Simulation summary

Q: What does PBEsol ΔSCF on r2SCAN geometries give for a chlorine-for-carbon substitution paired with a titanium-for-silicon substitution in 4H-carborundum (4H polytype, charge +3, on the C site with 4 Si at 1.89 Å and the Si site with 4 C at 1.88 to 1.89 Å, atom: Ti with 4 C at 1.96 to 2.18 Å, 1 Cl at 2.53 Å and 3 Si at 2.59 Å, part of the defect) (remark: such values missed their lab check, which had only other elements)?
A: The core-level Ti 2p binding-energy shift (relative to Ti on Si's site at charge 0) is 0.98 eV.

Task: estimate the r2SCAN ΔSCF result for a Ti atom (bonded to 2 O at 1.92 to 2.06 Å, 4 N at 2.01 to 2.64 Å and 1 C at 2.08 Å; bonded to the added C; 0.4 Å outside the electrode's outer plane) at C on N's site (in the electrode's outer plane) in a stack of monoclinic ZrO2(010) between TiN(001) electrodes with 5.5 more O per nm² (remark: atoms' shifts narrowly missed their lab check; one small model of the interface).
Answer: core-level Ti 2p binding-energy shift (relative to the same atom without the defect) -0.20 eV

Q: What does PBEsol ΔSCF on r2SCAN geometries give for a mercury-for-titanium substitution in tetragonal strontium titanium trioxide (charge -2, atom: Ti with 6 O at 1.80 to 2.03 Å, 3.9 Å from the defect) (remark: such values missed their lab check, which had only other elements)?
A: The core-level Ti 2p binding-energy shift (relative to the perfect crystal) is -0.30 eV.

Task: estimate the r2SCAN ΔSCF result for a Ti atom (bonded to 4 N at 2.00 to 2.09 Å, 1 F at 2.27 Å and 1 O at 2.29 Å; bonded to the added F; in the electrode's outer plane) at F on N's site (in the electrode's outer plane) in a stack of monoclinic HfO2(010) between TiN(001) electrodes (remark: atoms' shifts narrowly missed their lab check; one small model of the interface; the stack has a lower, rebuilt form).
Answer: core-level Ti 2p binding-energy shift (relative to the same atom without the defect) -0.18 eV

Task: estimate the PBEsol ΔSCF on r2SCAN geometries result for a Ti atom (bonded to 3 O at 1.82 to 2.17 Å and 2 N at 2.09 to 2.21 Å; bonded to the added O; 1.0 Å outside the electrode's outer plane) at interstitial O (1.8 Å into the amorphous Ta2O5 from the electrode's outer plane) in a stack of amorphous Ta2O5 sandwiched between TiN(001) electrodes with 5.2 additional O atoms/nm² (remark: atoms' shifts narrowly missed their lab check; one small model of the interface; includes a wider rearrangement of the stack).
Answer: core-level Ti 2p binding-energy shift (relative to the same atom without the defect) 0.26 eV, initial-state part of the Ti 2p shift (relative to the same atom without the defect) 0.59 eV and final-state (screening) part of the Ti 2p shift (relative to the same atom without the defect) -0.33 eV

Task: estimate the r2SCAN ΔSCF result for a tantalum-for-titanium substitution in rutile titanium(IV) oxide (P42/mnm, tetragonal) (charge +1, atom: Ti with 6 O at 1.94 to 1.99 Å, 4.6 Å from the defect) (remark: such values missed their lab check, which had only other elements).
Answer: core-level Ti 2p binding-energy shift (relative to the perfect crystal) -0.02 eV, initial-state part of the Ti 2p shift (relative to the perfect crystal) -0.03 eV and final-state (screening) part of the Ti 2p shift (relative to the perfect crystal) 0.01 eV

Q: What does r2SCAN ΔSCF give for a titanium-for-zirconium substitution paired with a native oxygen interstitial in baddeleyite (zirconium(IV) oxide) (charge +2, atom: Ti with 8 O at 1.92 to 2.24 Å, part of the defect) (remark: such values missed their lab check, which had only other elements)?
A: The core-level Ti 2p binding-energy shift (relative to Ti on Zr's site at charge 0) is 0.56 eV, the initial-state part of the Ti 2p shift (relative to Ti on Zr's site at charge 0) is 0.65 eV and the final-state (screening) part of the Ti 2p shift (relative to Ti on Zr's site at charge 0) is -0.09 eV.